{"compound": "monoclinic HfO₂", "space_group": "P2₁/c, no. 14", "system": "nitrogen atom occupying an oxygen lattice site, on the O site with 3 Hf neighbours at a mean 2.08 Å, net spin 1 μB at charge +4 and 0 μB at charge +3, in a metastable form at charge +4", "method": "r2SCAN", "remark": "it has rearranged away from the named sites; one charge is never the lowest (negative U); the host also self-traps holes; from an extrapolated curve; such barriers missed their lab check, and real ones can be far lower", "non-radiative hole-capture barrier by Marcus theory, starting from charge state +3 [eV]": 0.13}
{"compound": "amorphous InGaZnO4 of low density (5.24 g/cm³)", "system": "O atom (bonded to 2 In and 1 Ga; 3.72 Å from the defect) at interstitial H (charge -1; as H on metal; nearest metals In at 1.8 Å, In at 1.9 Å, Zn at 2.6 Å, Ga at 2.8 Å and In at 3.4 Å)", "method": "LAK on r²SCAN geometries", "remark": "such values missed their lab check; a learned potential made the glass; usually not the lowest form at this charge; includes a lasting rearrangement of the glass", "NQCC C_Q for ¹⁷O [MHz]": 4.93}
{"compound": "alpha-quartz SiO2", "space_group": "P3221", "system": "B on Si's site next to P on Si's site, charge -1, spin 1/2, about C1 symmetry, nucleus: P with 4 O at 1.60 to 1.75 Å, part of the defect and with the most spin", "method": "HSE06", "remark": "this charge is never the stable one", "∫(ρ↑ − ρ↓) dV over the atom's Voronoi cell [electrons]": 0.512, "s contribution to the site's PAW-sphere spin magnetisation [electrons]": 0.139, "p contribution to the site's PAW-sphere spin magnetisation [electrons]": 0.167, "atomic d spin population ρd (PAW sphere) [electrons]": 0.044}
{"compound": "elementary step N₂H₄* + O* → NH₂NH* + OH* on Mo(111)", "method": "rev-vdW-DF2", "remark": "not checked against measurements", "ΔE_rxn (species adsorbed separately) [eV]": -0.53}
{"compound": "the reaction 3 Rh(CH2CHCH2)(CO)2(g) + 4 SiH3CH3(g) → Rh3Si4(s) + 13/3 CH3CHCH2(g) + 6 CO(g) + 13/2 H2(g)", "method": "r²SCAN+rVV10//rev-vdW-DF2", "remark": "this method missed its lab check, putting depositions too far uphill", "electronic energy of reaction [eV]": -0.61, "reaction free energy at 200 °C with each gas at 1 bar [eV]": -6.87, "reaction free energy at 300 °C with each gas at 1 bar [eV]": -8.05, "reaction free energy at 400 °C with each gas at 1 bar [eV]": -9.23}
{"compound": "hydroxylated anatase TiO2(001), with 4.7 terminal OH per nm²", "system": "surface O atom (bonded to H and 2 Ti; 1.1 Å below the adsorbate-free surface's top heavy atom) beside reacted MoF6 (split into F5MoO (with O from the slab, on Ti) and F (on Ti)), coverage 0.78 per nm²", "method": "HSE06 ΔSCF on r²SCAN+rVV10 geometries", "remark": "its lab check passed, but had no case like this; the real surface's full reconstruction is left out; other products may be lower", "O 1s core-level binding energy (CLBE, from the surface's pre-adsorption vacuum level, aligned to one measured peak) [eV]": 537.31, "ΔEB(O 1s) relative to the substrate line [eV]": 1.55}
{"compound": "Si-I", "system": "substitutional platinum dopant, net spin 1 μB at charge +1 and 0 μB at charge 0", "method": "DD-r²SCAN", "remark": "the spin is unsure", "total mass-weighted distortion ΔQ (+1/0) [amu^½ Å]": 2.32, "maximum atomic displacement between charge states +1 and 0 [Å]": 0.14}
{"compound": "bare Ru(0001)", "system": "surface Ru atom (bonded to 9 Ru, and to S of the adsorbate; 0.2 Å above the adsorbate-free surface's top heavy atom) beside reacted SF6 (split into F3S (on Ru) and 3 × F (on Ru)), coverage 0.99 per nm²", "method": "RPBE ΔSCF on r²SCAN+rVV10 geometries", "remark": "its lab check passed, but had no case like this; other products may be lower", "Ru 3d5/2 core-level binding energy (CLBE, Fermi-level reference, aligned to one measured peak) [eV]": 280.00, "ΔEB(Ru 3d5/2) relative to the substrate line [eV]": 0.01}
{"compound": "monoclinic ZrO2", "space_group": "P21/c", "system": "Cl on O's site next to interstitial H, in its lowest form at each charge", "method": "r2SCAN", "remark": "not checked against measurements", "lowest principal elastic dipole moment at charge +2 and EF = Ev (positive sign: defect expands the lattice) [eV]": -0.7, "median eigenvalue of Pij for q = +2 and EF = Ev (positive = lattice expansion) [eV]": 6.0, "P1 in the +2 charge state for EF = Ev (elastic dipole principal values ordered P1 ≥ P2 ≥ P3, positive for dilatation of the crystal) [eV]": 21.3}
{"compound": "Ge", "space_group": "Fd3̄m, no. 227", "system": "interstitial Li at the extrinsic stacking fault on (111), charge +1", "method": "r²SCAN (VASP)", "remark": "not checked against measurements", "segregation energy E_seg for the most favourable site at or adjacent to the fault (negative for binding) [eV]": -0.094}